First-principles data

At the Boltzmann equation in r2SCAN+rVV10 level, SnAs (space group #194) (temperature: 300) (remark: without scattering by electrons) shows a direction-averaged lattice thermal conductivity κ_L at room temperature from dispersion-corrected r2SCAN of 15.8 W/mK, a κ_lat along the lowest-conductivity axis (T = 300 K, BTE, r²SCAN) of 2.46 W/mK and a κ_L anisotropy (max/min) at room temperature from the r²SCAN phonon BTE of 9.13. At the r2SCAN+rVV10 level, the (001) surface of In4Bi3 (space group P21/m) shows a surface formation energy of 0.49 J/m².